Se on O's site in bixbyite In2O3 (space group Ia-3) (charge +4, Se relaxed off the site, like an interstitial beside a vacancy, no free-carrier scattering, 1e20 defects/cm³) was studied in r2SCAN + T-matrix and Boltzmann transport (remark: this method missed its lab check on dopants that give free carriers; the defect's scattering is probably a little low), where its lattice thermal conductivity at 300 K (free paths limited by boundaries to 20 nm) equals 2.72 W/(m K), its lattice thermal conductivity at 300 K (free paths limited by boundaries to 100 nm) equals 3.74 W/(m K) and its lattice thermal conductivity at 300 K (free paths limited by boundaries to 1000 nm) equals 5.66 W/(m K).